[ωB97M-V//ωB97X-D3(BJ)] gaseous CF3CF2CHF (remark: not checked against measurements): adiabatic electron affinity (EA_a) = 1.75 eV
[a collision-limit estimate on ωB97M-V//PBE0-D3(BJ)] gas-phase reaction SnMe3(NC4H8) → SnMe3 + NC4H8, NC4H8: pyrrolidino (remark: not checked against measurements): log10 k_∞ (s⁻¹), upper bound, 200 °C = -9.4, log10 k_∞ (s⁻¹), upper bound, 300 °C = -4.4, log10 k_∞ (s⁻¹), upper bound, 400 °C = -0.8
[RPBE//r2SCAN+rVV10] initially bare bixbyite In2O3(111), after adsorbing 0.6 HBr per nm², 1.78 nm² cell: vacuum level shift relative to the unmodified surface, referenced to the electrostatic potential deep in the slab = -0.01 eV
[rev-vdW-DF2] the reaction Ru(CH2CHCHCH2)(PhEt)* + O* → Ru(cyclo[C(CHCH3)CHCHCHCHCH])(CH2CHCHCH2)* + OH* on Ru(0001), PhEt: ethylbenzene (remark: the barrier may be too low, as DFT didn't follow the whole path): r(C···H) of the scissile bond in the transition structure = 1.50 Å, d_TS(H-O), forming bond = 1.12 Å, imaginary frequency of the transition state (magnitude, rigid slab) = 567 cm-1, net Bader charge of the adsorbate at the transition state = -0.90 e, change in forward activation energy on including zero-point energy = -0.08 eV
[transition-state theory on r2SCAN+rVV10] CaMgSi₂O₆ glass, reaction Ca-O + H2O → Ca-OH + H-O of one molecule with one Ca-O bond, reaction at one typical 2.27 Å bond, where the attacked Ca has 6 O ligands and the departing O binds 1 Si and 2 Ca at 117° and 135° to that bond (remark: not checked against measurements; a learned potential made the glass; other bonds change too; includes the molecule's move from another atom, where it may react more easily; the attacked bond doesn't fully break; no tunnelling or back reaction): log₁₀ A (pre-exponential factor A in s⁻¹, with zero-point correction, 25 °C) = 13.5, log₁₀ A (pre-exponential factor A in s⁻¹, with zero-point correction, 400 °C) = 13.4, log₁₀ A (pre-exponential factor A in s⁻¹, with zero-point correction, 900 °C) = 13.5
[DFT (r2SCAN)] trigonal yttrium oxide fluoride, Ta at the Y position: QTAIM charge of the Ta atom with the defect in the +2 charge state = 3.01 e, QTAIM charge of the Ta atom with the defect in the +1 charge state = 2.59 e, QTAIM charge of the Ta atom with the defect in the 0 charge state = 2.14 e, QTAIM charge of the Ta atom with the defect in the -3 charge state = 0.96 e
[LAK on r2SCAN geometries] amorphous In-Ga-Zn oxide (In:Ga:Zn = 1:1:4), Zn atom (bonded to 4 O; 2.92 Å from the defect) at an O vacancy (charge +2; the missing O was bonded to 2 In and 2 Zn; nearest metals Zn at 2.4 Å, In at 2.4 Å, In at 2.4 Å, Zn at 2.9 Å and Zn at 3.4 Å) (remark: such values missed their lab check; a learned potential made the glass): C_Q(⁶⁷Zn) = -20.1 MHz
[r2SCAN on HSE06 geometries] InGaZnO4 (P2/m), N on O's site next to a vacancy of O, Ga and Zn ordered in rows, charge 0, spin 1/2, on the O site with 2 Ga and 2 Zn at a mean 1.99 Å and the O site with 2 Ga and 2 Zn at a mean 2.03 Å, about C1 symmetry, nucleus: N with 2 Ga at 1.86 to 1.92 Å and 2 Zn at 1.98 to 2.00 Å, part of the defect, 3.77 Å from the atom with the most spin (remark: this charge is never the stable one; in a test radical the isotropic part was over 25% off the all-electron value): a_iso(¹⁴N) = 20.0 MHz, ¹⁴N anisotropic hyperfine constant b (A∥ = a + 2b) = 3.06 MHz
[ωB97M-V//ωB97X-D3(BJ)] gas-phase dissociation GeMeCl3 → GeMeCl2 + Cl (remark: not checked against measurements): ΔE_diss(0 K) = 4.02 eV
[RPBE//rev-vdW-DF2] orthorhombic TiSi (titanium monosilicide) (Pnma), (111) face, outer planes as cut: Ti/Si/Ti/Si at depths of 0.0/0.3/0.4/1.0 Å, axes: 6.5 × 3.6 × 5.0 Å (remark: not checked against measurements): surface energy σ = 2.12 J/m2
[RPBE//rev-vdW-DF2] CCHCHCHCO* → CHCHCHC* + CO* on Ni(111) (remark: not checked against measurements): reaction energy with each species adsorbed separately = -0.74 eV
[collision-limit rate theory on ωB97M-V//ωB97X-D3(BJ)] ligand redistribution BF₃(g) + AlCl₃(g) → BClF₂(g) + AlCl₂F(g) (remark: not checked against measurements; no saddle was found, and the real rate may be far lower): log10 k_∞ at 100 °C (upper limit, k_∞ in cm³ molecule⁻¹ s⁻¹) = -14.1, log10 k_∞ at 200 °C (upper limit, k_∞ in cm³ molecule⁻¹ s⁻¹) = -12.9, log10 k_∞ at 300 °C (upper limit, k_∞ in cm³ molecule⁻¹ s⁻¹) = -12.1, log10 k_∞ at 400 °C (upper limit, k_∞ in cm³ molecule⁻¹ s⁻¹) = -11.5
[HSE06 on r2SCAN+rVV10 geometries] m-Hf₀.₅Zr₀.₅O₂ (001) slab in vacuum (P21/c, 6 cation layers), layer-by-layer Hf/Zr alternation, 1 O-to-NH substitution(s) per surface in a 27 Å² cell (remark: this method missed its lab check; sensitive to the arrangement of H; the k-mesh can miss a band edge): bulk-referenced ionization potential on the side with the higher vacuum level = 7.45 eV, ionisation potential from the bulk valence band maximum at the lower-vacuum-level face = 7.32 eV
[r2SCAN+rVV10] Mo native oxide, modeled as a-MoO₃ with 4.1 OH/nm², reaction [C2H5O]* + Hf(NMe2)4 → NMe2* + [C2H5O]Hf(NMe2)3 (Hf(NMe2)4 = tetrakis(dimethylamido)hafnium) at a full inhibitor layer of ethanol (bound by EtOH + OH* → C2H5O* + H2O; 3.4 per nm²), 1.46 nm² supercell (remark: not checked against measurements; one patch of a glass that a learned potential made): reaction energy with the products still adsorbed, referenced to the separated reactants = -2.15 eV, reaction energy between isolated reactants and isolated products = -0.58 eV
[r2SCAN+rVV10] Bi adsorbed on free-standing monolayer 1T-ZrSe₂: equilibrium charge state at midgap = 1 e
[B2GP-PLYP-D3(BJ)//ωB97X-D3(BJ)] gaseous W(NtBu), name: (tert-butylimido)tungsten (remark: not checked against measurements; spin-contaminated): ionisation energy (vertical) = 6.65 eV, adiabatic ionization potential = 6.61 eV, vertical electron affinity = 0.42 eV, adiabatic electron affinity (EA_a) = 0.45 eV, VDE (anion) = 0.77 eV